Simulation summary

## 4H-silicon carbide (P6_3mc, no. 186), nitrogen–oxygen defect pair (N_i–O_i), 4H polytype, charge 0, spin 1/2, about Cs symmetry, nucleus: C with 4 Si at 1.84 to 1.91 Å, 2.67 Å from the atom with the most spin, mean of 2 alike
DD-PBE0 on HSE06 geometries results
remark: this charge is never the stable one
A_iso(¹³C): 12.6 MHz
dipolar part of the ¹³C hyperfine interaction, (A∥ − A_iso)/2: 2.23 MHz
integrated spin magnetization in the atom's Voronoi volume: 0.019 electrons